GGA-PBEsol run on diffusion of the N vacancy along the (0001) twin boundary in WC-type TaN (remark: not checked against measurements) finished: defect segregation energy with respect to bulk TaN (negative = bound) = -1.85 eV